Computed values

Task: estimate the r²SCAN+U result for Nb3Cu2Tl2 intermetallic (P4/mmm).
Answer: volume per atom 19 Å3/atom

Task: estimate the r²SCAN0 result for BiFMg16O31Si7 (R3m).
Answer: calculated electronic band gap 6.9 eV

Task: estimate the r²SCAN+rVV10 result for AcCdSbSe(103) surface (Pmmn).
Answer: surface energy 0.7 J/m^2

Task: estimate the r²SCAN+D4 result for the (100) surface of YbSbSe3 (P21/c).
Answer: surface energy 0.2 J/m^2

Task: estimate the the study of doping limits (r²SCAN+rVV10, against HSE06's band edges) result for Ga2HfSe4 (gallium hafnium selenide) (P3m1).
Answer: n-type doping limit below the conduction band minimum -1.28 eV

Q: What does r²SCAN give for KScSe2 (potassium scandium selenide) (R-3m)?
A: The crystal density is 3.85 g/cm³, the E_compound − E_competing phases is -131 meV per atom and the E_coh is 4.37 eV per atom.

Q: What does r²SCAN give for LaCoGe (P4/nmm)?
A: The ΔEf is -0.6 eV per atom.

Q: What does r²SCAN give for V3Ga2N (P4132)?
A: The ΔEf is -0.7 eV per atom.